{"compound": "cubic CuPd2Sn", "space_group": "Fm-3m", "method": "TPSS", "average DOS within approximately ±0.2 eV of the Fermi level [states/eV per atom]": 0.390, "average Fermi velocity [10⁵ m/s]": 9.035}
{"compound": "cubic Ru3V", "space_group": "Pm-3m", "method": "DFT (PBEsol)", "average DOS within approximately ±0.2 eV of the Fermi level [states/eV per atom]": 1.160, "average Fermi velocity [10⁵ m/s]": 4.460, "polycrystalline shear modulus in the Voigt-Reuss-Hill approximation [GPa]": 152.2, "E_Hill [GPa]": 392.1, "c11 [GPa]": 442.6, "c12 [GPa]": 240.4}
{"compound": "rhombohedral MoN2Ti", "space_group": "R-3m", "method": "DFT (PBEsol)", "average DOS within approximately ±0.2 eV of the Fermi level [states/eV per atom]": 0.541, "average Fermi velocity [10⁵ m/s]": 5.384}
{"compound": "tetragonal CoNi2Ru2", "space_group": "I4mm", "method": "HSE06 hybrid DFT", "average DOS within approximately ±0.2 eV of the Fermi level [states/eV per atom]": 0.385, "near-EF spin polarization [%]": -4.25, "max. atomic spin moment ms [μ_B]": 2.137}
{"compound": "L12 Pt3Sn", "method": "r2SCAN meta-GGA", "average DOS within approximately ±0.2 eV of the Fermi level [states/eV per atom]": 0.288, "average Fermi velocity [10⁵ m/s]": 3.183}
{"compound": "orthorhombic C2Ge2TaTi3", "space_group": "Pmm2", "system": "+1.6% uniaxial strain along [001], other dimensions held", "method": "DFT (PBEsol)", "remark": "doubtful: the average over energy may be far from the value at the Fermi level itself, and can even change the other way", "average DOS within approximately ±0.2 eV of the Fermi level [states/eV per atom]": 0.583}
{"compound": "monoclinic C4MoSiTi2", "space_group": "C2/m", "method": "r2SCAN+D3(BJ)", "average DOS within approximately ±0.2 eV of the Fermi level [states/eV per atom]": 0.288}
{"compound": "cubic Ag2GdIn", "space_group": "Fm-3m", "system": "+2.25% shear strain between [110] and [001]", "method": "DFT (PBEsol)", "average DOS within approximately ±0.2 eV of the Fermi level [states/eV per atom]": 0.411, "average Fermi velocity [10⁵ m/s]": 6.269, "near-EF spin polarization [%]": -24.31, "max. atomic spin moment ms [μ_B]": 7.016, "energy difference ΔE with respect to the unstrained lattice [meV atom⁻¹]": 1.436, "shear stress [GPa]": 0.976}
{"compound": "tetragonal Ga4MnNi5", "space_group": "P4/mmm", "system": "at 10 GPa", "method": "AM05", "average DOS within approximately ±0.2 eV of the Fermi level [states/eV per atom]": 0.515, "near-EF spin polarization [%]": -10.49, "max. atomic spin moment ms [μ_B]": 3.367}
{"compound": "tetragonal Co4Ni3Pd2Pt", "space_group": "P4mm", "system": "at 20 GPa", "method": "HSE06 hybrid DFT", "remark": "doubtful: the run may have ended in a false, metastable or unconverged electronic or spin state", "average DOS within approximately ±0.2 eV of the Fermi level [states/eV per atom]": 0.489, "near-EF spin polarization [%]": -53.63, "max. atomic spin moment ms [μ_B]": 2.171}
{"compound": "LaHgPb", "space_group": "P63mc", "system": "on the lattice of EuHgPb", "method": "DFT (PBEsol)", "average DOS within approximately ±0.2 eV of the Fermi level [states/eV per atom]": 0.928}
{"compound": "tetragonal Ca5Cd4Sn", "space_group": "P4/mmm", "system": "on the lattice of Ca5In4Sn", "method": "r2SCAN meta-GGA", "average DOS within approximately ±0.2 eV of the Fermi level [states/eV per atom]": 0.591}
{"compound": "tetragonal Cr5Ir", "space_group": "P4/mmm", "system": "at 2 GPa", "method": "r2SCAN meta-GGA", "remark": "doubtful", "average DOS within approximately ±0.2 eV of the Fermi level [states/eV per atom]": 0.541, "near-EF spin polarization [%]": 58.43, "max. atomic spin moment ms [μ_B]": 1.971}
{"compound": "cubic Co2FeSi", "space_group": "Fm-3m", "method": "r2SCAN meta-GGA", "average DOS within approximately ±0.2 eV of the Fermi level [states/eV per atom]": 0.180, "average Fermi velocity [10⁵ m/s]": 8.861, "polycrystalline shear modulus in the Voigt-Reuss-Hill approximation [GPa]": 123.8, "E_Hill [GPa]": 314.1, "c11 [GPa]": 339.6, "c12 [GPa]": 169.2}
{"compound": "trigonal CoCuNi", "space_group": "P3m1", "method": "rMS-RPBEl", "average DOS within approximately ±0.2 eV of the Fermi level [states/eV per atom]": 0.885, "average Fermi velocity [10⁵ m/s]": 3.469, "near-EF spin polarization [%]": -64.44, "max. atomic spin moment ms [μ_B]": 1.865}
{"compound": "cubic Au3V", "space_group": "Pm-3m", "method": "DFT-LDA", "average DOS within approximately ±0.2 eV of the Fermi level [states/eV per atom]": 0.940, "average Fermi velocity [10⁵ m/s]": 2.791, "near-EF spin polarization [%]": 39.64, "c11 [GPa]": 194.8, "c12 [GPa]": 171.8, "c44 [GPa]": 43.35}